Calculated properties

optB88-vdW//rev-vdW-DF2 predicts that CH3CH2I* → CH2CH2I* + H* on acac-precovered Ir(111) (3.1 acac/nm²) (1.61 nm² cell, acac: acetylacetonate) (remark: the same calculation in rev-vdW-DF2 missed its lab check on clean surfaces' barriers; the layer has a lower arrangement that the search missed; the barrier may be too high, as the path starts above the reactants' lowest state; the layer rearranges into a higher form than its reference, and a lower one may exist; the search may have missed a lower arrangement of the layer) has an activation barrier relative to the adsorbed reactant of 1.50 eV and a TS energy vs. gas-phase reactant of 1.00 eV.
r2SCAN on r2SCAN+rVV10 geometries predicts that an O atom (in C5HF6O2; bonded to C, and to Hf of the surface) of reacted hexafluoroacetylacetone (enol) (split into C5HF6O2 (on Hf) and H (on O)) on aminated (001) surface of monoclinic HfO2 with 3.8 bridging NH2 and 3.8 bridging OH groups per nm² (coverage 0.95 per nm²) (remark: the surface is metastable, as it has a lower form; other products may be lower) has a Q_Bader of O (ground state) of -1.23 e, a Bader charge on O in the core-hole state, including the charge of the hole of -0.73 e and an increase in the adsorbate's Bader electron population with the core hole (an overestimate of the charge transfer) of 0.12.
r2SCAN molecular dynamics gives one impact of a neutral 25 eV Ar atom on Si(100)-(2×1) dimer rows capped with one Cl per dimer atom, 3.4 Cl per nm² swapped for F (incident along the normal, aimed at a point 0.1 Å from the highest Si atom, on a line that passes 0.58 Å from F 1.5 Å above the top and 0.10 Å from Si at the top, slab at 0 K, depths below the host's highest atom, negative above it) (remark: one trajectory, not a mean) a kinetic energy of the substrate at t = 343 fs of 7.67 eV and a kinetic energy of the substrate at t = 469 fs of 5.55 eV.
PBEsol on r2SCAN+rVV10 geometries predicts that a shorted MFM stack of RuAl(110)/o-Hf0.5Zr0.5O2(001) (Pca21)/RuAl(110) (8 cation planes thick, ordered alloy, CsCl-type RuAl strained to fit the film, abrupt single-domain model, polarization counted from cubic fluorite, with 1/2 O added and 1/2 H added for each outermost cation at its top interface, at the bottom electrode) (remark: the same calculation in r2SCAN+rVV10 missed its lab check; includes any change in the interface's bonding) has an n-type SBH difference between polarization states (away from minus toward the electrode) of -0.09 eV.
HSE06 hybrid DFT gives a Be atom occupying a Si lattice site next to a B atom occupying a C lattice site in 4H-SiC (in its lowest form at each charge) (remark: the pair may not be bound; not checked against measurements) an E(3-/2-) - E_VBM of 3.06 eV, a pressure derivative of the (-2/-3) level position above the valence-band maximum of 4 meV/GPa and a d[E_C − ε(-2/-3)]/dP of -2 meV/GPa.
rev-vdW-DF2 predicts that the Hf(NH)I4*-to-Hf(HI)NI3* step over the Hf/N-terminated HfN(100) facet (remark: this method missed its lab check; the path's real top is probably higher; only an estimate, as no saddle converged) has an activation barrier relative to the adsorbed reactant of 2.05 eV.
r2SCAN+rVV10 gives the reaction Al-O + HCl → Al-Cl + H-O of one molecule with one Al-O bond in amorphous HfAl2O5 network (mean over 3 typical bonds) (remark: this method missed its lab check on reaction energies; a learned potential made the glass; the search is unsure in glasses with a metal; many such bonds gave no path; at some sites the attacked bond doesn't fully break; at some sites it includes a lasting rearrangement of the glass) an energy of the product minus that of the free molecule plus the empty glass of 1.92 eV.
RPBE predicts that an O3≡Si• dangling bond near the SiO2/Si(001) interface (3.1 Å into the amorphous SiO2 from interface 1, total charge 0, reaction: Si• + NH3 → Si-NH2 + H) (remark: one path at one site in one model; the bonds that change differ from those named; not checked against measurements) has an E_TS − E(DB⁰) − E(NH3, gas) of 0.49 eV.
r2SCAN meta-GGA gives chlorine-doped c-SrTiO3 (Pm-3m) (Cl on 2.08% of O sites, 1.0×10²¹ Cl atoms per cm³) (periodic array of neutral dopants, at the undoped r2SCAN lattice) (remark: the same calculation in HSE06 missed its lab check; forms that distort the whole host were lower) a change in the electron optical mass on including SOC (rigid bands of the undoped host filled with as many electrons) of 1 %.
r2SCAN+rVV10 predicts that the reaction S-S + HBr → S-Br + H-S of one molecule with one S-S bond in amorphous GeS2 (at one 2.06 Å bond picked as typical, with the attacked S bonded to 1 S and 1 Ge, and the leaving S to 1 S and 1 Ge at an angle of 102° to the bond, with the molecule beside it, before it reacts) (remark: a learned potential made the glass) has an attacked sulfur to leaving sulfur distance of 2.06 Å, a r(S_attacked–Br_molecule) of 5.92 Å, a distance d(Br–H) between the molecule's Br and the H being transferred of 1.43 Å and a S(leaving)–H(transferred) distance of 5.75 Å.
RPBE on rescaled r2SCAN geometries predicts that the Si-O pair (Si on Cu's site and interstitial O) in CuAl2 in I4/mcm (θ phase structure, 96-site supercell, 3.82 Å apart, sharing 1 host neighbour, O beside 4 Al) (remark: not checked against measurements; the lone Si has another site of nearly the same energy) has a binding energy (positive for attraction) of -0.072 eV.
transition-state theory on rev-vdW-DF2//r2SCAN+rVV10 predicts that the etch step CF3I(g) → CF3 (on 1 O and 1 Ti) + I (on 1 Ti) (CF3I breaking its C-I bond) on clean (101) surface of TiO2 (anatase, I4_1/amd) (1.16 nm² cell) (remark: not checked against measurements) has a log10 of the reaction rate per free site in s⁻¹ from the gas phase at 1 Torr and 25 °C of -26.4, a log10 of the reaction rate per free site in s⁻¹ from the gas phase at 1 Torr and 250 °C of -14.4, a log10 of the reaction rate per free site in s⁻¹ from the gas phase at 1 Torr and 600 °C of -7.8, a log10(k/s⁻¹) for barrier crossing from the adsorbed state at 25 °C of -21.4, a log10(k/s⁻¹) for barrier crossing from the adsorbed state at 250 °C of -6.6 and a log10(k/s⁻¹) for barrier crossing from the adsorbed state at 600 °C of 1.4.